Computed values

We ran r²SCAN on the neutral V_N defect in SrTiN2 [P4/nmm] and found that its change of the net moment by a vacancy is 0.00 μB.
We ran r²SCAN on a neutral Au vacancy in BaAu [Pnma] and found that its change of the net moment by a vacancy is 0.00 μB.
We ran r²SCAN+rVV10 on a neutral Cd vacancy in MgCd7Te8 [F-43m] and found that its change of the net moment by a vacancy is 0.00 μB.
We ran r²SCAN+rVV10 on a neutral S vacancy in Ba2YAg5S6 [C2/m] and found that its change of the net moment by a vacancy is 0.00 μB.
When the neutral V_Pt defect in PtAsS [P2_13] is calculated with r²SCAN, the change of the net moment by a vacancy is 0.00 μB.
We ran r²SCAN on the neutral V_O defect in double perovskite LiSm2IrO6 (remark: 4f moments left out) and found that its change of the net moment by a vacancy is 0.00 μB.
When the neutral V_Co defect in orthorhombic MnCoSi is calculated with r²SCAN, the change of the net moment by a vacancy is -1.11 μB.
We ran r²SCAN on the neutral V_O defect in Hf15SiO32 [P1] and found that its change of the net moment by a vacancy is 0.00 μB.
When the neutral V_O defect in Y2Sc4O9 [P-3c1] is calculated with r²SCAN, the change of the net moment by a vacancy is 0.00 μB.
We ran r²SCAN on the neutral V_N defect in LiMgBN2 [I-4m2] (remark: unsure) and found that its change of the net moment by a vacancy is 0.00 μB.
When the neutral V_O defect in La3AlO6 [Cmc2_1] is calculated with r²SCAN, the change of the net moment by a vacancy is 0.00 μB.
We ran HSE06+D3 on the neutral V_Se defect in Pb3Bi2Se6 [R-3m] and found that its change of the net moment by a vacancy is 0.00 μB.
We ran r²SCAN+rVV10 on the neutral V_Se defect in CuPt2Se4 [P2/m] and found that its change of the net moment by a vacancy is 0.00 μB.
When the neutral V_S defect in SiAsS [P-1] is calculated with r²SCAN, the change of the net moment by a vacancy is 0.00 μB.
We ran r²SCAN on the neutral V_C defect in Nb4AlC3 [P6_3/mmc] and found that its change of the net moment by a vacancy is 0.00 μB.
We ran r²SCAN on the neutral V_N defect in SmTh3N4 [R-3m] (remark: 4f moments left out) and found that its change of the net moment by a vacancy is 0.00 μB.
We ran r²SCAN on a neutral Cd vacancy in CdIn2S4 [Fd-3m] and found that its change of the net moment by a vacancy is 0.00 μB.
When the neutral V_O defect in Ruddlesden-Popper Ba2SnO4 is calculated with HSE, the change of the net moment by a vacancy is 0.00 μB.
We ran r²SCAN on the neutral V_S defect in ordered AgTe0.5S0.5 [Cmc2_1] and found that its change of the net moment by a vacancy is 0.00 μB.
When the neutral V_O defect in Ga2Ti7O6 [C2/m] is calculated with r²SCAN, the change of the net moment by a vacancy is 0.00 μB.
We ran r²SCAN on a neutral Co vacancy in Fe7Co [Im-3m] and found that its change of the net moment by a vacancy is -1.07 μB.
We ran r²SCAN on a neutral Pd vacancy in Gd2Pd2In [P4/mbm] and found that its change of the net moment by a vacancy is 0.00 μB.
We ran r²SCAN on the neutral V_Mg defect in MgAgHg [I4mm] and found that its change of the net moment by a vacancy is 0.00 μB.
When a neutral Mg vacancy in Mg2SeS [R-3m] is calculated with r²SCAN+rVV10, the change of the net moment by a vacancy is 0.00 μB.
When a neutral N vacancy in CuHf6N4 [Cmcm] is calculated with r²SCAN, the change of the net moment by a vacancy is 0.00 μB.
When the neutral Vac_O defect in tetragonal zircon BiVO4 [I4_1/amd] is calculated with r²SCAN, the change of the net moment by a vacancy is 0.00 μB.
When the neutral V_Ni defect in Ni4TiGeO8 [F-43m] is calculated with r²SCAN+U, the change of the net moment by a vacancy is 1.65 μB.
We ran r²SCAN on the neutral V_Se defect in CuMg2AlSe4 [I-4] and found that its change of the net moment by a vacancy is 0.00 μB.
When the neutral V_Se defect in ordered Cd0.8Zn0.2Se [I-4] is calculated with HSE, the change of the net moment by a vacancy is 0.00 μB.
When the neutral V_Cr defect in Mg2ScCr3S8 [R-3m] is calculated with r²SCAN, the change of the net moment by a vacancy is 6 μB.
We ran r²SCAN on the neutral V_Sr defect in Sr2Pt2Sn [C2/c] and found that its change of the net moment by a vacancy is 0.00 μB.
We ran r²SCAN on a neutral Pt vacancy in Li2PtAl [F-43m] and found that its change of the net moment by a vacancy is 0.00 μB.